Calculated properties

Task: estimate the r2SCAN result for an I substitutional on Se (ISe) in NiAs-type TiSe [#194] (substitution level 1/18) (remark: doubtful: the average over energy may be far from the value at the Fermi level itself, and can even change the other way).
Answer: DOS within ~0.4 eV of E_F 0.718 states/eV per atom

Q: What does SCAN+rVV10 give for a W substitutional on Ge (WGe) (site 1 of 2) in orthorhombic GeSe2 [#43] (substitution level 1/12) (remark: doubtful: it includes the strain energy of another functional's geometry)?
A: The substitutional energy is 1.45 eV.

Task: estimate the HSE06 result for the (010) surface of Li3SbNi2O6 [C2/m] (13.4 Å film).
Answer: mean distance to the closest neighbouring atom 2.002 angstrom, film thickness (nucleus to nucleus) 11.68 angstrom and minimum atomic pair distance r_min 1.938 angstrom

Q: What does HSE06 give for a (10-11)-oriented slab of CoPt4 intermetallic (slab thickness ca. 7 Å, Miller indices {733} referred to the underlying cubic lattice) (remark: doubtful)?
A: The workfunction is 5.35 eV.

Task: estimate the HSE06 result for monoclinic Sn5GeSe6 (010) [#12] (film 6.2 angstroms in thickness) (remark: doubtful: it includes the strain energy of another functional's geometry).
Answer: γ_surf 0.46 J m-2

Task: estimate the mBEEF result for N substituting for O (next to 1 Nb) in NbMoO5 [P4/nmm] (1 in 20).
Answer: DOS within ~0.4 eV of E_F 0.276 states/eV per atom

Task: estimate the BLYP result for a (110) film of Pd2AgSb (about 9 Å thick (on the ordered crystal's own axes), with Au for the outermost Ag).
Answer: calculated VBM–CBM gap 0.00 eV

Q: What does r2SCAN give for a neutral O vacancy (site 3 of 3) in LiLa2MoO6 [P21/c] (40-atom cell, from the pure elements)?
A: The defect formation energy is 5.33 eV.

Task: estimate the SCAN+rVV10 result for orthorhombic tantalum germanide TaGe2 [#69].
Answer: DOS within ~0.4 eV of E_F 0.271 states/eV per atom

Task: estimate the EAM (force field) result for the (11-20) surface of Fe2Co2Ni [R3m] (3.7 Å film).
Answer: γ_surf 2.05 J m-2

Q: What does vdW-DF2 give for the neutral H interstitial (H_i) in rhombohedral Sn2Ge3SiN8 [#160] (periodic cell with 28 atoms)?
A: The calculated max. energy gap near E_F is 1.468 eV and the calculated energy of the lowest unoccupied state relative to the highest occupied state is 0.000 eV.

Task: estimate the PBEsol result for CdHgSSe [P3m1].
Answer: lowest zone-centre optic mode frequency (negative when imaginary) 28.10 cm-1

Task: estimate the r2SCAN result for the (100) surface of Zr3Cu4Al2 [C2/m] (8.7 Å film).
Answer: DOS within ~0.2 eV of E_F 0.754 states/eV per atom

Q: What does r²SCAN+rVV10 give for monoclinic CoSeBr [#12]?
A: The a is 13.17 angstrom, the unit-cell edge length b is 3.434 angstrom, the c lattice constant is 6.151 angstrom, the density is 5.832 g/cm^3, the mean distance to the closest neighbouring atom is 2.371 angstrom and the mean interatomic distance between bromine and its 3 nearest neighbouring atoms is 2.486 angstrom.

Task: estimate the BEEF-vdW result for a Pt substitutional on Cu (PtCu) (site 1 of 3) in rhombohedral Mg2HfCu9 intermetallic [#166] (substitution level 1/36) (remark: doubtful: it includes the strain energy of another functional's geometry).
Answer: substitutional energy -1.03 eV

Q: What does r2SCAN give for the (001) surface of BaSn2Te3 [C2/c] (8.7 Å film)?
A: The calculated minimum direct band gap is 1.309 eV.